Simulation summary

When solid C4H11ClGe (SMILES [CH3][Ge]([CH3])([CH3])[CH2]Cl) (molecular crystal, space group Pna21, 4 formula units per primitive cell, hypothetical packing copied from the Si analogue) is calculated with PBE0-D4//rev-vdW-DF2 (remark: the same calculation in rev-vdW-DF2 missed its lab check on differences between like compounds; melting and decomposition are ignored), the log10 of the vapor pressure in Pa (-100 °C) is -1.2, the log10 of the vapor pressure in Pa (-50 °C) is 2.4, the log10 of the vapor pressure in Pa (0 °C) is 4.7, the log10 of the vapor pressure in Pa (25 °C) is 5.5 and the sublimation temperature at a vapor pressure of 1 Torr is 218 K.
We ran PBE0-D4//rev-vdW-DF2 on solid Ti(C7H7)(C5H4Me) (C7H7 has SMILES C1=CC=C[CH-]C=C1) (molecular crystal, SG P21/c, 4 f.u./primitive cell, hypothetical packing modeled on the Zr analog) (remark: the same calculation in rev-vdW-DF2 missed its lab check on differences between like compounds; melting and decomposition are ignored; this method overstates metal-organics' vapor pressures, on average over tenfold; a very soft mode may overstate the entropy and pressure) and found that its log10 of the vapor pressure in Pa (25 °C) is 0.9, its log10 of the vapor pressure in Pa (50 °C) is 2.0, its log10 of the vapor pressure in Pa (100 °C) is 3.8, its log10 of the vapor pressure in Pa (150 °C) is 5.2 and its sublimation temperature at a vapor pressure of 1 Torr is 325 K.
We ran rev-vdW-DF2 on HgBr2(cr) (molecular crystal, space group Cmc21, 2 formula units per primitive cell) (remark: this method missed its lab check on differences between like compounds; melting and decomposition are ignored; this functional's sublimation energies depend on the pseudopotentials) and found that its log10 of the vapor pressure in Pa (25 °C) is -1.0, its log10 of the vapor pressure in Pa (75 °C) is 1.0, its log10 of the vapor pressure in Pa (125 °C) is 2.4, its log10 of the vapor pressure in Pa (175 °C) is 3.6 and its sublimation temperature at a vapor pressure of 1 Torr is 386 K.
When solid Ta(NtBu)(NMe2)3 (ordered R-3 representation of a disordered molecular crystal, 2-formula-unit primitive cell, hypothetically packed as in the analogous Nb compound) is calculated with r2SCAN+rVV10//rev-vdW-DF2 (remark: the same calculation in rev-vdW-DF2 missed its lab check on differences between like compounds; melting and decomposition are ignored), the log10 of the vapor pressure in Pa (25 °C) is -1.3, the log10 of the vapor pressure in Pa (75 °C) is 1.2, the log10 of the vapor pressure in Pa (125 °C) is 3.1 and the sublimation temperature at a vapor pressure of 1 Torr is 370 K.
When Si2I6(cr) (R-3 phase, molecular solid, 1 formula unit in each primitive cell) is calculated with rev-vdW-DF2 (remark: this method missed its lab check on differences between like compounds; melting and decomposition are ignored; this functional's sublimation energies depend on the pseudopotentials), the log10 of the vapor pressure in Pa (25 °C) is -4.7, the log10 of the vapor pressure in Pa (125 °C) is 0.2, the log10 of the vapor pressure in Pa (175 °C) is 1.9, the log10 of the vapor pressure in Pa (225 °C) is 3.2 and the sublimation temperature at a vapor pressure of 1 Torr is 457 K.
When W(C5H5)(CO)3H(cr) (P21/c molecular crystal with 4 formula units in the primitive unit cell) is calculated with r2SCAN-D4//rev-vdW-DF2 (remark: the same calculation in rev-vdW-DF2 missed its lab check on differences between like compounds; melting and decomposition are ignored; this method overstates metal-organics' vapor pressures, on average over tenfold), the log10 of the vapor pressure in Pa (25 °C) is 1.2, the log10 of the vapor pressure in Pa (75 °C) is 3.2, the log10 of the vapor pressure in Pa (125 °C) is 4.7 and the sublimation temperature at a vapor pressure of 1 Torr is 319 K.
When solid Ni(C14H23)2 (C14H23 has SMILES CC(C)c1cc(C(C)C)c(C(C)C)[cH-]1) (P-1 phase, molecular solid, 1 formula unit in each primitive cell) is calculated with rev-vdW-DF2 (remark: this method missed its lab check on differences between like compounds; melting and decomposition are ignored; this method overstates metal-organics' vapor pressures, on average over tenfold; this functional's sublimation energies depend on the pseudopotentials), the log10 of the vapor pressure in Pa (25 °C) is -7.8, the log10 of the vapor pressure in Pa (175 °C) is 0.7, the log10 of the vapor pressure in Pa (225 °C) is 2.4, the log10 of the vapor pressure in Pa (275 °C) is 3.8 and the sublimation temperature at a vapor pressure of 1 Torr is 489 K.
We ran r2SCAN-D4//rev-vdW-DF2 on Fe2(CO)6(S2)(cr) (P-1 molecular crystal with 2 formula units in the primitive unit cell) (remark: the same calculation in rev-vdW-DF2 missed its lab check on differences between like compounds; melting and decomposition are ignored; this method overstates metal-organics' vapor pressures, on average over tenfold) and found that its log10 of the vapor pressure in Pa (-25 °C) is -1.1, its log10 of the vapor pressure in Pa (25 °C) is 1.8, its log10 of the vapor pressure in Pa (75 °C) is 3.8 and its sublimation temperature at a vapor pressure of 1 Torr is 305 K.
We ran r2SCAN-D4//rev-vdW-DF2 on ZrF4(cr) (framework structure, space group P42/m, 8 formula units per primitive cell) (remark: the same calculation in rev-vdW-DF2 missed its lab check on differences between like compounds; melting and decomposition are ignored) and found that its log10 of the vapor pressure in Pa (25 °C) is -24.8, its log10 of the vapor pressure in Pa (400 °C) is -2.1, its log10 of the vapor pressure in Pa (450 °C) is -0.9, its log10 of the vapor pressure in Pa (500 °C) is 0.2 and its sublimation temperature at a vapor pressure of 1 Torr is 888 K.
We ran rev-vdW-DF2 on solid Ga2(C5H10N)2H4 (C5H10N has SMILES C1CC[N-]CC1) (P21/c molecular crystal with 2 formula units in the primitive unit cell) (remark: this method missed its lab check on differences between like compounds; melting and decomposition are ignored; this method overstates metal-organics' vapor pressures, on average over tenfold; this functional's sublimation energies depend on the pseudopotentials) and found that its log10 of the vapor pressure in Pa (25 °C) is -1.3, its log10 of the vapor pressure in Pa (50 °C) is 0.0, its log10 of the vapor pressure in Pa (100 °C) is 2.2, its log10 of the vapor pressure in Pa (150 °C) is 3.7 and its sublimation temperature at a vapor pressure of 1 Torr is 372 K.
When solid BiBr3 (molecular crystal, space group P21/c, 4 formula units per primitive cell) is calculated with rev-vdW-DF2 (remark: this method missed its lab check on differences between like compounds; melting and decomposition are ignored; the crystal's bond lengths may be wrong, to judge by measurements; the molecule's bonding changes as it leaves the crystal; this functional's sublimation energies depend on the pseudopotentials), the log10 of the vapor pressure in Pa (25 °C) is -7.0, the log10 of the vapor pressure in Pa (200 °C) is 1.1, the log10 of the vapor pressure in Pa (250 °C) is 2.3, the log10 of the vapor pressure in Pa (300 °C) is 3.4 and the sublimation temperature at a vapor pressure of 1 Torr is 514 K.
When solid Al(thf)Cl3 (molecular crystal, space group P21, hypothetical packing copied from the Ga analogue) is calculated with r2SCAN+rVV10//rev-vdW-DF2 (remark: the same calculation in rev-vdW-DF2 missed its lab check on differences between like compounds; melting and decomposition are ignored), the log10 of the vapor pressure in Pa (25 °C) is -2.2, the log10 of the vapor pressure in Pa (75 °C) is 0.3, the log10 of the vapor pressure in Pa (125 °C) is 2.2, the log10 of the vapor pressure in Pa (175 °C) is 3.7 and the sublimation temperature at a vapor pressure of 1 Torr is 395 K.